Crystal & Case & Functional & Remark & Hill bulk modulus, B$_H$ [GPa] & Shear modulus G (VRH) [GPa] \\
\hline
Pca21-phase Hf$_{0.5}$Zr$_{0.5}$O$_2$ doped with 6.25% Al and 3.12% Ge (cation-site basis) and containing 1.56% compensating O vacancies (O-site basis) & zero pressure, one Zr$_{15}$Hf$_{14}$Al$_2$GeO$_{63}$ SQS & r2SCAN & not checked against measurements; uncertain, as one strain is very soft & 187 & 81 \\
tetragonal (P42/nmc) ZrO2 with Si on 12.5% of the cation sites, with the dopants filling adjacent cation planes in turn, normal to the polar phase's c axis & stress-free, Zr28Si4O64 cell & r²SCAN+rVV10 & not checked against measurements; the tetragonal cell is distorted, and is tetragonal only on average & 185 & 62 \\
P42/nmc tetragonal ZrO$_2$, Lu on 18.8% of cation sites, compensating O vacancies on 4.69% of O sites & zero pressure, one Zr$_{26}$Lu$_6$O$_{61}$ SQS & r²SCAN+rVV10 & not checked against measurements; nearer to cubic than to tetragonal & 151 & 61 \\
Ge-substituted ZrO$_2$ with the tetragonal P42/nmc structure and an Ge cation fraction of 6.25% & zero pressure, one Zr$_{30}$Ge$_2$O$_{64}$ SQS & r²SCAN+rVV10 & not checked against measurements & 188 & 59 \\
polar Pca2₁ phase of ZrO$_2$ with 9.38 cat.% Ce & zero pressure, one Zr$_{29}$Ce$_3$O$_{64}$ SQS & HSE06 & not checked against measurements & 205 & 101 \\
polar orthorhombic (Pca21) Hf$_{0.5}$Zr$_{0.5}$O$_2$ with Lu on 3.12% of the cation sites and Ta on 3.12% of the cation sites & zero pressure, one Hf$_{15}$Zr$_{15}$LuTaO$_{64}$ SQS & r2SCAN & not checked against measurements & 210 & 111 \\
Hf$_{0.5}$Zr$_{0.5}$O$_2$:La (Pca2₁, 18.8% cation-site substitution, 4.69% of O sites vacant for charge balance) & zero pressure, one Hf$_{13}$Zr$_{13}$La$_6$O$_{61}$ SQS & r2SCAN & not checked against measurements; the polar phase is strongly distorted & 181 & 79 \\
polar orthorhombic (Pca21) HfO2 with Mn on 3.12% of the cation sites and compensating vacancies on 1.56% of the O sites & stress-free, one quasi-random Hf31MnO63 cell & r2SCAN & not checked against measurements & 215 & 110 \\
polar orthorhombic (Pca21) ZrO2 with Sc on 3.12% of the cation sites and V on 3.12% of the cation sites & stress-free, one quasi-random Zr30ScVO64 cell & r²SCAN+rVV10 & not checked against measurements & 195 & 100 \\
aluminum-substituted HfO$_2$ in the ferroelectric o-phase (Pca21) with a cation doping level of 12.5%, a compensating vacancy concentration of 3.12% of O sites and sequential dopant filling of adjacent (001) cation layers & variable-cell relaxation to zero stress, Hf$_{28}$Al$_4$O$_{62}$ supercell & LDA & not checked against measurements; uncertain, as one strain is very soft & 206 & 90 \\
polar orthorhombic (Pca21) ZrO2 with La on 6.25% of the cation sites, Ti on 3.12% of the cation sites and compensating vacancies on 1.56% of the O sites & stress-free, one quasi-random Zr29La2TiO63 cell & HSE06 & not checked against measurements & 173 & 89 \\
P42/nmc tetragonal Hf$_{0.5}$Zr$_{0.5}$O$_2$, Mn on 6.25% of cation sites, compensating O vacancies on 3.12% of O sites & zero pressure, one Hf$_{15}$Zr$_{15}$Mn$_2$O$_{62}$ SQS & r²SCAN+rVV10 & not checked against measurements & 196 & 67 \\
monoclinic (P21/c) HfO2 with Zr on 50% of the cation sites, with the dopants filling adjacent cation planes in turn, normal to the polar phase's a axis & stress-free, Hf16Zr16O64 cell & r²SCAN+rVV10 & not checked against measurements & 180 & 99 \\
polar orthorhombic (Pca2_1) ZrO$_2$, Ca on 3.12% of cation sites, compensating O vacancies on 1.56% of O sites, uncompensated O vacancies on 3.12% of O sites & zero pressure, one Zr$_{31}$CaO$_{61}$ SQS & r²SCAN+rVV10 & not checked against measurements & 201 & 96 \\
ZrO$_2$:Ni (Pca2₁, 6.25% cation-site substitution, 3.12% of O sites vacant for charge balance) & zero pressure, one Zr$_{30}$Ni$_2$O$_{62}$ SQS & HSE06 & not checked against measurements & 192 & 89 \\
Pca21-phase Hf$_{0.5}$Zr$_{0.5}$O$_2$ doped with 6.25% Gd and 6.25% Sc (cation-site basis) and containing 3.12% compensating O vacancies (O-site basis) & zero pressure, one Hf$_{14}$Zr$_{14}$Gd$_2$Sc$_2$O$_{62}$ SQS & PBEsol & not checked against measurements; the polar phase is strongly distorted & 197 & 83 \\